## Al2SnSe4 [#66]
r²SCAN+rVV10 results
ΔEf: -0.8 eV/atom

## YBi3 [P63/mmc]
DFT (r2SCAN) results
ΔEf: -0.4 eV/atom

## KAuPb [#194]
DFT (r2SCAN) results
ΔEf: -0.2 eV/atom

## Hf2FeP2 [#164]
r²SCAN+rVV10 results
ΔEf: -1.1 eV/atom

## AgAl5S8 [#12]
DFT (r2SCAN) results
ΔEf: -1.0 eV/atom

## Mn2VTe3 [#160]
DFT-PBE results
ΔEf: -0.1 eV/atom

## Be2(BH4)F3 [#14]
r²SCAN+rVV10 results
ΔEf: -1.6 eV/atom

## Sc3NiPd2Al3 [#189]
DFT (r2SCAN) results
ΔEf: -0.8 eV/atom

## Cd2VO3(PO4) [#4]
r²SCAN+U results
ΔEf: -2.1 eV/atom

## CaNb3O6 [#71]
DFT (r2SCAN) results
ΔEf: -2.9 eV/atom

## ScFe2Ge2 [#57]
DFT (r2SCAN) results
ΔEf: -0.4 eV/atom

## NbO2I [Pnma]
r²SCAN+rVV10 results
ΔEf: -2.2 eV/atom